{"compound": "Zr substituting for Al at the Σ3 (111)[1-10] symmetric tilt grain boundary in CsCl-type IrAl", "system": "most stable site, one solute atom per 0.62 nm²", "method": "r2SCAN meta-GGA", "nearest Ir neighbor distance of the Zr solute [Å]": 2.80, "nearest Al neighbor distance of the Zr solute [Å]": 3.16, "QTAIM charge of the Zr solute [e]": 1.85, "Zr solute Voronoi volume [Å3]": 18.0}